Calculated properties

(100)-oriented Zr₄RuTe₄ surface in I4/m, No. 87 by r2SCAN meta-GGA → specific surface energy 0.6 J/m^2
(010)-oriented Cu₂CdSnTe₃Se surface in Cm, No. 8 by r2SCAN+rVV10 → specific surface energy 0.6 J/m^2